formula  symmetry  case  theory  remark  result
fluorinated β-Ga2O3(010), with 11.6 F per nm²  -  ligand transfer F* + TiCl4 → Cl* + TiFCl3, which hands Cl to a top Ga atom (originally bonded to 3 F and 2 O), 1.37 nm² cell  ωB97M-V//r2SCAN+rVV10  not checked against measurements; the surface is metastable, as it has a lower form  adsorption energy before reaction (negative if bound) -1.44 eV; reaction energy (from the separated reactants to the separated products) -0.63 eV; reaction energy (from the separated reactants to the adsorbed products, before desorption) -1.89 eV; desorption energy of the gaseous product 1.27 eV
clean (110) facet of W  -  reaction SiH2(NEt2)2 → SiH2(NEt2)* + NEt2* (SiH2(NEt2)2 = bis(diethylamino)silane) at a full inhibitor layer of (dimethylamino)trimethylsilane (bound by SiMe3(NMe2) → SiC5H14N* + ½ H2; 2.0 per nm²), simulation cell cross-section 1.48 nm²  r2SCAN+rVV10  other bonds change too; the inhibitors move aside, over an unknown barrier  Bader charge of the reacting Si atom at the transition state 1.43 e; Bader charge of the reacting N atom at the transition state -1.17 e
single Na impurity atom in H-free SiOC glass with 9% C  -  q = +1 e, averaged over the simulation cells  r2SCAN meta-GGA  the glass is a bond-switching model  Bader charge of Na (at the transition state of migration) 0.94 e; net spin moment (at the transition state of migration) 0 μB; distance from Na to its nearest atom (at the transition state of migration) 2.37 Å; strain energy of the glass (at the transition state of migration) 0.28 eV
SiF$_{3}$* → SiF$_{2}$* + F* on the Si-terminated (10-11) surface of hexagonal MoSi$_{2}$  -  -  optB88-vdW//rev-vdW-DF2  not checked against measurements  reaction energy (each species adsorbed separately) -0.05 eV
thermal ALD of CoSi on Co/Si-terminated CoSi(100) using CpCo(CO)2 followed by SiH$_{4}$  -  doses: 10 Pa for 2 s then 100 Pa for 10 s, with 5 s purges  a mean-field microkinetic model on rev-vdW-DF2 (worse than guessing on published processes)  this model missed its lab check; growth from the precursor alone may be false; the model has no sink for the precursor's carbon, so any that stays limits growth; no growth of CoSi, with solid SiC favoured; that may be false, as this functional puts deposition too far uphill  net Co growth per cycle (100 °C) 0.00 atoms/nm²; net Si growth per cycle (100 °C) 0.00 atoms/nm²; net Co growth per cycle (200 °C) 0.00 atoms/nm²; net Si growth per cycle (200 °C) 0.00 atoms/nm²
wurtzite OZn  P6$_{3}$mc, No. 186  Sb-on-Zn substitution, charge +3, atom: Zn with 3 O at 1.90 Å, 5.4 Å from the defect  r2SCAN meta-GGA  -  Bader charge of Zn (ground state) 1.23 e; change in the Bader charge of Zn (from the perfect crystal) -0.04 e
the gas-phase reaction CoCl(CO)4 → Co(CO)4 + Cl  -  -  r2SCAN-D4//PBE0-D3(BJ)  a ground state's spin is unsure  bond dissociation enthalpy at 298 K 245.4 kJ/mol
monoclinic HfO2  P21/c  F on O's site next to interstitial H, on the O site with 3 Hf neighbours at a mean 2.08 Å, net spin 1 μB at charge -1 and 0 μB at charge -2, in a metastable form at charge -2  HISS  one charge is never the lowest (negative U); such values missed their lab check  relaxation energy (charge -1, from the geometry of charge -2) 0.94 eV; Huang Rhys factor (charge -1, from the geometry of charge -2) 27; effective phonon energy (charge -1, along the -1/-2 configuration coordinate) 28 meV; effective phonon energy (charge -2, along the -1/-2 configuration coordinate) 28 meV
gas-phase HI activation by Pt(CH$_{2}$CHCH$_{2}$)$_{2}$ through oxidative addition to yield PtH(CH$_{2}$CHCH$_{2}$)$_{2}$I  -  -  CCSD(T)//ωB97X-D3(BJ)  the same calculation in ωB97M-V missed its lab check on transition metals' reaction enthalpies; a species has a lower, rearranged form  reaction enthalpy at 298 K -36.9 kJ/mol
N-decorated O vacancy near the interface of amorphous Al$_{2}$O$_{3}$ on amorphous InGaZnO$_{4}$  -  within non-crystalline Al$_{2}$O$_{3}$, 2.0 Å from interface no. 2  HISS  one site in one model; a lower structure may be missing; its depth differs with its charge; not checked against measurements  passivation reaction energy (negative if exothermic) exchanging atoms with N2 molecules (Fermi level at mid-gap of amorphous InGaZnO4) 3.82 eV; passivation reaction energy (negative if exothermic) from NH3, releasing 3/2 H2 (Fermi level at mid-gap of amorphous InGaZnO4) 5.04 eV
gas-phase reaction Si(NEtMe)4 + H2O → Si(NEtMe)3(OH) + HNEtMe  -  -  ωB97M(2)//PBE0-D3(BJ)  not checked against measurements  reaction enthalpy at 298 K -38.3 kJ/mol
MoO$_{2}$I$_{2}$* + H* → MoO$_{2}$I* + HI* step on the (321) surface of Mo  -  -  RPBE//rev-vdW-DF2  this method puts whole depositions too far uphill  reaction energy (each species adsorbed separately) 2.22 eV
alpha-quartz O$_{2}$Si  P3$_{2}$21, No. 154  Pt-on-Si substitution, most favourable atomic arrangement for each defect charge  HSEsol  the supercell may bias an open shell's anisotropy; not checked against measurements  lowest principal value of the elastic dipole (positive if it expands the crystal) (charge 0) -0.8 eV; middle principal value of the elastic dipole (positive if it expands the crystal) (charge 0) 4.2 eV; highest principal value of the elastic dipole (positive if it expands the crystal) (charge 0) 13.8 eV
Mg-substituted polar orthorhombic ZrO$_{2}$ with Mg on 3.12% of cation sites and 1.56% of the O sites vacant to compensate it  -  epitaxial constraint: polar phase (001), biaxial strain +1%, orientation of lowest energy for this phase, 1 SQS, Zr$_{31}$MgO$_{63}$  GGA-PBEsol  not checked against measurements  energy relative to the polar Pca21 film -5.0 meV per formula unit
amorphous oxide with a metal composition of In:Ga:Zn = 1:3:2  -  Zn atom (bonded to 4 O at 1.88 to 2.07 Å), defect-free quenched configuration #1  r2SCAN meta-GGA  such values missed their lab check; a learned potential made the glass  quadrupole coupling C_Q of ⁶⁷Zn -22.4 MHz; field-gradient asymmetry η 0.89
SiCl$_{3}$OC(CH$_{3}$)(CHC(CH$_{3}$)(O)) adsorbed on the Si termination of IrSi(011) (unit cell with b < a < c)  -  -  r2SCAN+rVV10//rev-vdW-DF2  the same calculation in rev-vdW-DF2 missed its lab check on binding energies; a lower, chelated state may have been missed  harmonic free energy of adsorption at 10 Pa (200 °C) -1.03 eV; harmonic free energy of adsorption at 10 Pa (300 °C) -0.72 eV; harmonic free energy of adsorption at 10 Pa (400 °C) -0.41 eV
clean (0001) facet of Ru  -  reaction HfCp(NMe2)3 → C11H22HfN3* + H* (by C-H scission; HfCp(NMe2)3 = (cyclopentadienyl)tris(dimethylamido)hafnium) at a full inhibitor layer of C6H6 (bound by C6H6 → C6H6*; 2.5 per nm²), less one molecule per cell,, cell footprint 1.57 nm², gas pressure set to 10 Pa  transition-state theory on r2SCAN+rVV10  not checked against measurements; an unconfirmed saddle; the inhibitors move aside, over an unknown barrier; with estimated vibrations  Arrhenius activation energy of the reaction from the adsorbed state (250 °C) 0.69 eV; log10 of the prefactor of the reaction from the adsorbed state in s⁻¹ (250 °C) 13.1; log10 of the rate constant of the reaction from the adsorbed state in s⁻¹ (250 °C) 6.4; log10 of the reverse rate constant in s⁻¹ (250 °C) 4.9; log10 of the reaction probability per collision (250 °C) -1.6
gas-phase reaction Ru(EtCp)(dmpd) + NH3 → Ru(EtCp)(NH2) + Hdmpd  -  dmpd: 2,4-dimethylpentadienyl  r2SCAN-D4//PBE0-D3(BJ)  not checked against measurements; the saddle lies below the separated products; the barrier from the reactants' complex may be much higher  activation enthalpy at 298 K (one step, from separated reactants) 70.3 kJ/mol
clean Ag(111) single-crystal surface  -  ordered monolayer of the thiol C10H5F17S (R-SH → RS* + ½ H2, R = 1H,1H,2H,2H-perfluorodecyl), molecules packed at 3.47 per nm², 1 to a cell  r2SCAN+rVV10 on rev-vdW-DF2 geometries  this kind of calculation missed its lab check; without the metal adatoms that real thiolates bind; such changes were mostly too negative  change in work function on coating 1.11 eV
a 2-atom Co cluster on bare InP(110)  -  lowest form found, including any reaction with the surface  rev-vdW-DF2  the same calculation in r2SCAN+rVV10 missed its lab check; an atom lies within the surface; it reacts with the surface, and a lower structure may well be missing  binding energy per atom against isolated adatoms (positive if bound) 1.15 eV; energy per atom relative to the bulk metal 0.72 eV; binding energy per atom against free atoms (positive if bound) 4.45 eV
gas-phase dissociative electron attachment e⁻ + SiH3(NsBu2) → SiH2(NsBu2)⁻ + H  -  -  B2GP-PLYP-D3(BJ)//ωB97X-D3(BJ)  not checked against measurements  thermochemical threshold energy at 0 K 2.64 eV
surface decomposition of CO$_{2}$* to CO* + O* on the Si termination of TaSi$_{2}$(10-12)  -  -  rev-vdW-DF2  this method missed its lab check  energy of the transition state relative to the gas-phase reactant -0.16 eV
clean Si(001)-(2×1) surface  -  band of the bend of SiH bonded to three Si (2 modes per cell) at the reacting site after the step SbH3(g) → SbH2* + H* (at the two atoms of one dimer (bare Si and bare Si)), supercell cross-section 2.4 nm²  rev-vdW-DF2  not checked against measurements; the product may have lower forms  infrared intensity (per cell, field normal to the surface) 0.4 km/mol
alpha-Al$_{2}$O$_{3}$  -  Pd-on-Al substitution, M$_{tot}$ = 2 μ_B at q = -1, M$_{tot}$ = 1 μ_B at q = -2  DD-r2SCAN + one-dimensional multiphonon theory with HSE06 coupling  from an extrapolated curve; such values missed their lab check badly, and real capture can be far faster  direct multiphonon capture cross-section at 300 K (electron capture at charge -1) 2.8e-22 cm²
substitutional Ag impurity at a lattice site 4.6 Å beneath the (110) surface of Ta  -  -  rev-vdW-DF2  this method missed its lab check on pure metals  substitution energy (Ag taken from solid Ag, Ta returned to solid Ta) 0.66 eV
Si dangling bond back-bonded to one Ge, one O and one Si near the interface of HfO$_{2}$/SiO$_{2}$ on Si$_{0.5}$Ge$_{0.5}$(001) pseudomorphically strained to Si  -  0.4 Å into Si$_{0.5}$Ge$_{0.5}$ from interface 4, the lower-side (001) Si$_{0.5}$Ge$_{0.5}$–SiO$_{2}$ interface  HSE06 hybrid DFT  one site in one model  net spin moment (charge state +1) 0.00 μB; length of the Si atom's shortest bond, to O (charge state +1) 1.599 Å; intrinsic atomic orbital (IAO) charge of the Si atom (charge state +1) 0.84 e
substitutional W at an inner N site in a freestanding WSi$_{2}$N$_{4}$ monolayer  -  -  HSE06 hybrid DFT  such values missed their lab check  transition level above valence band (-1/-2) 3.00 eV; transition level below conduction band (-1/-2) -0.36 eV; transition level relative to the vacuum level (-1/-2) -2.49 eV
shorted capacitor of wurtzite Al0.67Sc0.33N (0001) on Pt(111) and under Al(111)  -  8 cation planes thick, ordered alloy with zigzag chains of the rarer cation, fcc Pt and fcc Al strained to fit the film, abrupt single-domain model, polarized away from the top interface, at the interface that the polarization points toward  r2SCAN+rVV10  not checked against measurements; an electrode reconstructed  distance from the film's outermost cations to the electrode's first plane 2.41 Å; buckling of the electrode's first plane 0.09 Å; Bader charge of the nearer half of the electrode -5.38 e/nm²; mean Bader charge of the film's outermost N -2.18 e; greatest height of the film's N beyond its outermost cations -0.49 Å
gas-phase dissociative electron attachment e⁻ + Ru(CO)4(SMe2) → Ru(CO)4⁻ + Me2S  -  -  PBE0-D3(BJ)//ωB97X-D3(BJ)  not checked against measurements  thermochemical threshold energy at 0 K -0.78 eV
reactant complex of the gas-phase insertion Ni(tmeda)Cl2 + SiH2 → Ni(SiH2Cl)(tmeda)Cl  -  triplet; tmeda: tetramethylethylenediamine  PBE0-D3(BJ)//ωB97X-D3(BJ)  not checked against measurements  enthalpy at 298 K relative to the separated reactants -128.6 kJ/mol
gas-phase reaction [HfF4]2 → 2 HfF4  -  -  a collision-limit estimate on ωB97M(2)//PBE0-D3(BJ)  not checked against measurements  log10 of an upper bound on the high-pressure rate constant in s⁻¹ (200 °C) 5.9; log10 of an upper bound on the high-pressure rate constant in s⁻¹ (300 °C) 8.0; log10 of an upper bound on the high-pressure rate constant in s⁻¹ (400 °C) 9.4
isolated neutral P–Ti diatomic system  -  energy: CM frame, scattering: classical, potential: repulsive part, state: lowest found  scalar-relativistic MP2  not checked against measurements; less sure, as one determinant describes the pair poorly  momentum-transfer cross section (at 100 eV) 3.15 Å²; momentum-transfer cross section (at 300 eV) 1.88 Å²; momentum-transfer cross section (at 1000 eV) 0.849 Å²; momentum-transfer cross section (at 3000 eV) 0.375 Å²